Calculated properties

[DFT-PBE] Bi2Mo3O12 (P21/c) (remark: it relaxed far from the starting structure): optical permittivity ε_opt = 5.06
[RPBE] alpha-Al2O3: optical permittivity ε_opt = 3.28; vs experiment: electronic permittivity 3.1 (single crystal, 300 K)
[PBE+D3] cubic TiSrO3: optical permittivity ε_opt = 6.25; vs experiment: electronic permittivity 6.1 (refractive index squared)
[DFT-r2SCAN] double perovskite NbAlCa2O6: optical permittivity ε_opt = 4.24
[PBE0] Sr5Nb4O15 (P-3c1): optical permittivity ε_opt = 4.19
[DFT-HSE06] Y3Fe5O12 (Ia-3d), on the HSE06+D3 structure: optical permittivity ε_opt = 4.62; vs experiment: electronic permittivity 4.84 (garnet)
[RPBE] Ta2NiBa3O9 (P-3m1): optical permittivity ε_opt = 5.27
[DFT-PBE] chalcopyrite GaCuS2 (I-42d): optical permittivity ε_opt = 8.89; vs experiment: electronic permittivity 6.15 (chalcopyrite)
[revPBE+D3] Ca4PrO(BO3)3 (Cm): optical permittivity ε_opt = 3.21
[DFT-r2SCAN] Li2B4O7 (I41cd): optical permittivity ε_opt = 2.51
[r2SCAN with independent particles and HSE06's gap] cubic Sc2O3 (Ia-3), on the r2SCAN structure: optical permittivity ε_opt = 3.91; vs experiment: electronic permittivity 4 (from n squared)
[HSE06+D3] 1T-SnS2: optical permittivity ε_opt = 6.80; vs experiment: electronic permittivity 7.6 (in the basal plane, infrared reflectivity)
[HSE06+D3] monoclinic Ga2O3: optical permittivity ε_opt = 3.57; vs experiment: electronic permittivity 3.61
[DFT-HSE06] alpha-Bi2O5Se: optical permittivity ε_opt = 4.25
[revPBE] columbite Nb2MnO6: optical permittivity ε_opt = 6.36
[DFT-PBE] hexagonal perovskite Nb4Ba5O15: optical permittivity ε_opt = 4.99